YLuZn2P2O2 (P2/m, No. 10) | r²SCAN | average distance d_avg from Lu to the 4 nearest atoms 2.257 Å | average distance d_avg from Y to the 4 nearest atoms 2.295 Å